Computed values

When the point defect Ru_Nb (site 2 of 2) in niobium diselenide (P63/mmc) (on 1 of 16 sublattice sites) is calculated with rVV10, the substitution energy is 0.95 eV.

We ran r2SCAN on the point defect Na_Ca in ordered Sr0.75Ca0.25F2 (I4/mmm) (on 1 of 4 sublattice sites) and found that its lattice constant a is 5.715 Å, its lattice constant c is 11.45 Å, its mean distance from the doped site to its 8 nearest neighbours is 2.507 Å and its change in volume per atom is 0.686 %.

When the (10-11) CoPt4 surface (R-3m) (4.7 Å thick layer) is calculated with r2SCAN, the net magnetic moment is 0.61 μB/atom.

When the (110) MgAgP surface (F-43m) (4.3 Å thick layer) is calculated with TASK, the electron affinity is 2.45 eV.

When infinite-layer SrCuO2 (P4/mmm) is calculated with PBEsol+DMFT, the largest lasting moment of a d shell in the paramagnet is 0.163 μB and the largest instantaneous moment of a d shell is 0.750 μB.

When the (110) surface of monoclinic V6C5 (C2/m) (8.4 Å film) is calculated with PBEsol, the work function is 3.46 eV.

We ran PBEsol on V substituting for Ga in SC16 GaAs (Pa-3) (1 in 16) and found that its net spin moment of the cell is 2.028 μB and its largest spin moment on one atom is 1.740 μB.

When ordered Al0.625In0.375Sb0.5As0.5 (Cm) is calculated with PBEsol, the volume is 28.4 Å³/atom.

We ran PBEsol on the point defect Sn_In in Mg9AgIn2 (P4/mmm) (on 1 of 8 sublattice sites) and found that its substitution energy is -0.30 eV.

When the point defect Sb_Nb in a sheet of niobium oxide dibromide (on 1 of 8 sublattice sites) is calculated with r2SCAN, the electron affinity is 5.13 eV.

We ran HSE06 on the point defect Al_B in W2FeB2 (P4/mbm) (on 1 of 12 sublattice sites) and found that its density of states within about 0.4 eV of the Fermi level is 0.326 states/eV per atom, its spin polarisation near the Fermi level is 12.96 %, its net spin moment of the cell is 16.33 μB and its largest spin moment on one atom is 2.702 μB.

When RaFAt (P4/nmm) is calculated with PET-MAD-S 1.6 (machine-learned potential), the lowest optical phonon at the zone centre (negative if imaginary) is 41.42 cm⁻¹.

When the point defect Sb_S (site 4 of 5) in 15R-zinc(II) sulfide (Sb doping level: 20%) is calculated with r2SCAN (remark: doubtful), the net spin moment of the cell is 0.306 μB and the largest spin moment on one atom is 0.130 μB.

When the (100) surface of SrLa2Sn2 (P4/mbm) (4.5 Å film) is calculated with r²SCAN+SOC, the density of states within about 0.2 eV of the Fermi level is 1.010 states/eV per atom.

We ran PBEsol on the point defect Ag_In in rock-salt indium(III) nitride (Fm-3m) (on 1 of 16 sublattice sites) and found that its density of states within about 0.4 eV of the Fermi level is 0.228 states/eV per atom.

When the point defect S_i[0] in ordered PtS0.6Se1.2Te0.2 (P3m1) (periodic cell with 45 atoms) is calculated with vdW-DF2, the density of states within about 0.4 eV of the Fermi level is 0.247 states/eV per atom.